Within DFT (r2SCAN), Ba2ZnTeO6(11-20) [R-3m, No. 166] is found to have a γ_surf of 0.99 J/m^2. Within DFT (r2SCAN), Hf7W(P2O7)8 [P1] (remark: the magnetic order is undecided) is found to have a max. atomic moment of 0.91 Bohr magnetons, a volume magnetization μ0M of 0.02 T and a min(E_non-FM) − EFM of 0.0 meV per magnetic atom. Within r2SCAN+rVV10, Y2GeTe4 [Fd-3m] is found to have a net magnetization of 0.00 μ_B/atom. Within r2SCAN+rVV10, Ta3O6N [Cm, No. 8] is found to have a mass density of 7.92 g/cm3, an E_compound − E_competing phases of 35 meV atom⁻¹ and an atomisation energy per atom of 7.48 eV per atom. Within an estimate of Ce³⁺'s light (r2SCAN+U ΔSCF and a learned potential's force constants), La2SF4 [R-3m, No. 166] is found to have an estimated Stokes shift of the Ce³⁺ emission of 0.51 eV and an est. emission FWHM per band (Ce³⁺ doublet, 300 K) of 276 meV. gold bromide (AuBr3) [P21/c, No. 14] was studied in r2SCAN+rVV10, where its mass density equals 6.11 g/cm3, its E_compound − E_competing phases equals -53 meV atom⁻¹ and its atomisation energy per atom equals 2.24 eV per atom. Experimentally, Al0.5In0.5P (alloy, F-43m) has a smallest direct gap of 2.61 eV (film, 6e+17 carriers per cm³, p-type cladding layer in laser structure, photoreflectance). Within G0W0 from r2SCAN, InAlP2 [P-4m2] (start: r²SCAN) is found to have a smallest vertical quasi-particle gap at the G₀W₀ level with an r²SCAN reference of 2.63 eV and a minimum direct gap minus fundamental gap from G0W0 on top of r2SCAN of 0.17 eV. La3Pd2Al9 [Imm2] was studied in DFT (r2SCAN), where its volume equals 20.7 A^3/atom. Ag2HgSnTe3S(010) [Cm, No. 8] was studied in DFT (r2SCAN) (remark: on (010), C next to Ag, H to Te), where its dissociative chemisorption energy of CH4 with fragments on neighbouring sites at the r²SCAN level equals 1.72 eV. Within DFT (r2SCAN), Ti35Nb [P-6m2] is found to have a net magnetization of 0.00 μ_B/atom. DyMg2In3 [Cmmm] was studied in DFT (r2SCAN), where its mass density equals 6.57 g/cm3, its E_compound − E_competing phases equals 16 meV atom⁻¹ and its N(EF) equals 0.37 per eV per atom. Experiment gives BeO (P63mc) a formation enthalpy of -3.1 eV/atom (298 K). Within hybrid DFT (HSE06), wurtzite BeO is found to have a formation energy of -2.87 eV per atom. Within DFT (r2SCAN), Er2Ni2In [P4/mbm] is found to have a mass density of 9.87 g/cm3, an E_compound − E_competing phases of 29 meV atom⁻¹ and a N(EF) of 0.56 per eV per atom. A (320)-oriented surface of scandium aluminum nitride (ScAlN2) [Pna21, No. 33] was studied in DFT (r2SCAN), where its γ_surf equals 1.90 J/m^2. intermetallic La3Ag5Zn6 [Immm, No. 71] was studied in DFT (r2SCAN), where its mass density equals 7.79 g/cm3, its E_compound − E_competing phases equals 35 meV atom⁻¹, its atomisation energy per atom equals 2.78 eV per atom and its N(EF) equals 0.49 per eV per atom. nickel boride (Ni5B2) [C2/c, No. 15] was studied in DFT-PBEsol, where its volume equals 9.0 A^3/atom. Mo on Ge's site in ZnBeGe2N4 [I-4] was studied in r2SCAN, against HSE06's band edges, where its donor transition level below the conduction band minimum equals 1.61 eV and its depth of the defect's deepest level from the nearer band edge equals 1.61 eV. ScTa2S4 [Imm2] was studied in DFT (r2SCAN), where its mass density equals 6.91 g/cm3, its E_compound − E_competing phases equals 101 meV atom⁻¹ and its atomisation energy per atom equals 6.01 eV per atom. magnesium zinc beryllium oxide (MgZn2BeO4) [I-42m, No. 121] was studied in the study of doping limits (r2SCAN, against HSE06's band edges), where its n-type doping limit below the conduction band minimum equals -0.48 eV, its p-type dopability limit above the valence band edge equals 0.53 eV and its lower of the n-type and p-type doping limits equals -0.48 eV. intermetallic La2Zn5Al [Amm2, No. 38] was studied in DFT (r2SCAN), where its net magnetization equals 0.00 μ_B/atom. Within DFT (r2SCAN), intermetallic MnPd2 [I4/mmm, No. 139] is found to have a bulk modulus B of 153 GPa. Within DFT (r2SCAN), the (221) surface of Cu5Al3 [Cmmm] is found to have a workfunction of 4.78 eV. Within r2SCAN+rVV10, intermetallic Ba3Cd2In3 [Cmcm, No. 63] (remark: the magnetic order is undecided) is found to have a max. atomic moment of 0.06 Bohr magnetons, a volume magnetization μ0M of 0.02 T and a magnitude of the spin polarisation P at the Fermi energy of 3 %. magnesium molybdenum nitride (Mg3MoN4) [Pmn21, No. 31] was studied in DFT (r2SCAN), where its formation energy equals -1.00 eV per atom.